First-principles data

- TlMgInBr₆ (space group P312, trigonal): r2SCAN+rVV10 DOS effective mass m_d* of the conduction band 1.6 mₑ, effective density of states in the conduction band at 300 K 5.1e+19 cm^-3, energy difference between the first and second conduction bands 1.78 eV, hole eff. mass 0.85 mₑ, m*_DOS,h 1.4 mₑ, 300 K effective density of valence-band states N_V 4.3e+19 cm^-3
- Fr2AsBr5 (space group I4mm): r2SCAN+rVV10 DOS effective mass m_d* of the conduction band 2.3 mₑ, effective density of states in the conduction band at 300 K 9e+19 cm^-3, energy difference between the first and second conduction bands 0.50 eV, hole eff. mass 2.2 mₑ, m*_DOS,h 5.0 mₑ, 300 K effective density of valence-band states N_V 2.8e+20 cm^-3
- Li₈Be₅(BO₃)₆ (space group P1̄, triclinic): r2SCAN DOS effective mass m_d* of the conduction band 0.69 mₑ, effective density of states in the conduction band at 300 K 1.4e+19 cm^-3, energy difference between the first and second conduction bands 0.60 eV, hole eff. mass 18 mₑ, m*_DOS,h 12 mₑ, 300 K effective density of valence-band states N_V 1e+21 cm^-3
- C₁₄H₁₂Cl₆Si₂ (space group P1̄, triclinic): r2SCAN+rVV10 DOS effective mass m_d* of the conduction band 3.2 mₑ, effective density of states in the conduction band at 300 K 1.4e+20 cm^-3, energy difference between the first and second conduction bands 0.10 eV, hole eff. mass 7.7 mₑ, m*_DOS,h 8.9 mₑ, 300 K effective density of valence-band states N_V 6.7e+20 cm^-3
- SnBSe3 (space group P1): r2SCAN+rVV10 DOS effective mass m_d* of the conduction band 1.7 mₑ, effective density of states in the conduction band at 300 K 5.7e+19 cm^-3, energy difference between the first and second conduction bands 1.11 eV, hole eff. mass 0.61 mₑ, m*_DOS,h 1.4 mₑ, 300 K effective density of valence-band states N_V 4.1e+19 cm^-3
- Ba₆Fe₂₅S₂₇ (space group P4̄m2, tetragonal): r2SCAN DOS effective mass m_d* of the conduction band 1.3 mₑ, effective density of states in the conduction band at 300 K 3.7e+19 cm^-3, energy distance to the next-lowest conduction band with the same spin orientation 0.01 eV, separation between the spin-up and spin-down conduction band minima 0.17 eV, hole eff. mass 11 mₑ, m*_DOS,h 9.0 mₑ
- Li₂CdGeO₄ (space group Pmn2₁, orthorhombic): r2SCAN DOS effective mass m_d* of the conduction band 0.37 mₑ, effective density of states in the conduction band at 300 K 5.6e+18 cm^-3, energy difference between the first and second conduction bands 2.66 eV, hole eff. mass 2.6 mₑ, m*_DOS,h 6.6 mₑ, 300 K effective density of valence-band states N_V 4.2e+20 cm^-3
- Na₂LiTaS₄ (space group P4̄2m, tetragonal): r2SCAN+rVV10 DOS effective mass m_d* of the conduction band 2.2 mₑ, effective density of states in the conduction band at 300 K 8.3e+19 cm^-3, energy difference between the first and second conduction bands 0.01 eV, hole eff. mass 3.9 mₑ, m*_DOS,h 5.5 mₑ, 300 K effective density of valence-band states N_V 3.2e+20 cm^-3
- Mo3Se2S4 (space group P-6m2): r2SCAN+rVV10 DOS effective mass m_d* of the conduction band 2.3 mₑ, effective density of states in the conduction band at 300 K 8.9e+19 cm^-3, energy difference between the first and second conduction bands 0.00 eV, hole eff. mass 1.1 mₑ, m*_DOS,h 1.0 mₑ, 300 K effective density of valence-band states N_V 2.6e+19 cm^-3
- CoGaRhO₄ (space group P4₁22, tetragonal): r2SCAN+U DOS effective mass m_d* of the conduction band 2.8 mₑ, effective density of states in the conduction band at 300 K 1.2e+20 cm^-3, energy distance to the next-lowest conduction band with the same spin orientation 0.00 eV, hole eff. mass 5.3 mₑ, m*_DOS,h 7.8 mₑ, 300 K effective density of valence-band states N_V 5.4e+20 cm^-3
- AgCuF₅ (space group P1̄, triclinic): r2SCAN DOS effective mass m_d* of the conduction band 11 mₑ, effective density of states in the conduction band at 300 K 9.4e+20 cm^-3, energy distance to the next-lowest conduction band with the same spin orientation 0.02 eV, hole eff. mass 0.83 mₑ, m*_DOS,h 2.9 mₑ, 300 K effective density of valence-band states N_V 1.2e+20 cm^-3
- AlSiO₃ (space group P3̄1m, trigonal): r2SCAN DOS effective mass m_d* of the conduction band 8.2 mₑ, effective density of states in the conduction band at 300 K 5.9e+20 cm^-3, energy difference between the first and second conduction bands 0.00 eV, hole eff. mass 0.94 mₑ, m*_DOS,h 1.3 mₑ, 300 K effective density of valence-band states N_V 3.6e+19 cm^-3
- GaMoO₄F (space group P4/nmm, tetragonal): r2SCAN DOS effective mass m_d* of the conduction band 3.1 mₑ, effective density of states in the conduction band at 300 K 1.4e+20 cm^-3, energy difference between the first and second conduction bands 0.50 eV, hole eff. mass 2.4 mₑ, m*_DOS,h 2.4 mₑ, 300 K effective density of valence-band states N_V 9.3e+19 cm^-3
- AlSiP (space group R3m, rhombohedral): r2SCAN DOS effective mass m_d* of the conduction band 1.8 mₑ, effective density of states in the conduction band at 300 K 5.8e+19 cm^-3, energy difference between the first and second conduction bands 0.23 eV, hole eff. mass 0.56 mₑ, m*_DOS,h 1.1 mₑ, 300 K effective density of valence-band states N_V 2.7e+19 cm^-3
- CuCoBrCl₃ (space group P1, triclinic): r2SCAN+U+rVV10 DOS effective mass m_d* of the conduction band 3.1 mₑ, effective density of states in the conduction band at 300 K 1.4e+20 cm^-3, energy distance to the next-lowest conduction band with the same spin orientation 2.09 eV, separation between the spin-up and spin-down conduction band minima 3.83 eV, hole eff. mass 3.2 mₑ, m*_DOS,h 3.0 mₑ
- Mg₂(AsO₄)F (space group Cc, monoclinic): r2SCAN DOS effective mass m_d* of the conduction band 0.46 mₑ, effective density of states in the conduction band at 300 K 7.8e+18 cm^-3, energy difference between the first and second conduction bands 1.74 eV, hole eff. mass 11 mₑ, m*_DOS,h 11 mₑ, 300 K effective density of valence-band states N_V 9.3e+20 cm^-3
- Gd3Al4CmO12 (space group Pm): r2SCAN DOS effective mass m_d* of the conduction band 32 mₑ, effective density of states in the conduction band at 300 K 4.5e+21 cm^-3, energy distance to the next-lowest conduction band with the same spin orientation 0.00 eV, separation between the spin-up and spin-down conduction band minima 0.05 eV, hole eff. mass 5.6 mₑ, m*_DOS,h 5.5 mₑ
- Pb₅Zr₂Ti₃O₁₅ (space group Pmm2, orthorhombic): r2SCAN DOS effective mass m_d* of the conduction band 5.4 mₑ, effective density of states in the conduction band at 300 K 3.1e+20 cm^-3, energy difference between the first and second conduction bands 0.36 eV, hole eff. mass 0.62 mₑ, m*_DOS,h 0.79 mₑ, 300 K effective density of valence-band states N_V 1.8e+19 cm^-3
- C2H6N2O (space group P212121): r2SCAN+rVV10 DOS effective mass m_d* of the conduction band 20 mₑ, effective density of states in the conduction band at 300 K 2.2e+21 cm^-3, energy difference between the first and second conduction bands 0.00 eV, hole eff. mass 13 mₑ, m*_DOS,h 17 mₑ, 300 K effective density of valence-band states N_V 1.8e+21 cm^-3
- K₂(PF₆)F₂ (space group C2/m, monoclinic): r2SCAN DOS effective mass m_d* of the conduction band 22 mₑ, effective density of states in the conduction band at 300 K 2.6e+21 cm^-3, energy distance to the next-lowest conduction band with the same spin orientation 4.95 eV, separation between the spin-up and spin-down conduction band minima 4.96 eV, m*_DOS,h 26 mₑ, 300 K effective density of valence-band states N_V 3.4e+21 cm^-3
- Tl₂HfBr₆ (space group R3̄, rhombohedral): r2SCAN+rVV10 DOS effective mass m_d* of the conduction band 4.8 mₑ, effective density of states in the conduction band at 300 K 2.7e+20 cm^-3, energy difference between the first and second conduction bands 0.00 eV, hole eff. mass 2.1 mₑ, m*_DOS,h 5.9 mₑ, 300 K effective density of valence-band states N_V 3.6e+20 cm^-3
- Na₃LiRu₂O₆ (space group C2/m, monoclinic): r2SCAN DOS effective mass m_d* of the conduction band 13 mₑ, effective density of states in the conduction band at 300 K 1.2e+21 cm^-3, energy distance to the next-lowest conduction band with the same spin orientation 0.03 eV, hole eff. mass 20 mₑ, m*_DOS,h 19 mₑ, 300 K effective density of valence-band states N_V 2e+21 cm^-3
- NaCu₂AmF₈ (space group I422, tetragonal): r2SCAN DOS effective mass m_d* of the conduction band 4.1 mₑ, effective density of states in the conduction band at 300 K 2.1e+20 cm^-3, energy distance to the next-lowest conduction band with the same spin orientation 0.03 eV, separation between the spin-up and spin-down conduction band minima 3.03 eV, m*_DOS,h 27 mₑ, 300 K effective density of valence-band states N_V 3.5e+21 cm^-3
- NaLuTe2 (space group R-3m): r2SCAN+rVV10 DOS effective mass m_d* of the conduction band 1.3 mₑ, effective density of states in the conduction band at 300 K 3.9e+19 cm^-3, energy difference between the first and second conduction bands 1.53 eV, hole eff. mass 0.48 mₑ, m*_DOS,h 1.0 mₑ, 300 K effective density of valence-band states N_V 2.7e+19 cm^-3